Compound, System, Method, Remark, Nuclear quadrupole coupling constant C_Q of ⁶⁷Zn [MHz], Quadrupole asymmetry parameter η
amorphous InGaZnO4 (a-InGaZnO4), "Zn atom (bonded to 4 O; 3.98 Å from the defect) at interstitial H (charge -1; as H on metal; nearest metals Ga at 1.7 Å, Zn at 1.7 Å, Zn at 2.8 Å, Ga at 3.1 Å and Zn at 3.2 Å)", r²SCAN, such values missed their lab check; a learned potential made the glass; usually not the lowest form at this charge, -17.4, 0.50